Computed values

Cd5HgS3Te3 (Cm) was studied in AM05+U (remark: doubtful: the gap is so narrow that the bands may be inverted), where its harmonic mean of the directional hole effective masses equals 0.114 m0.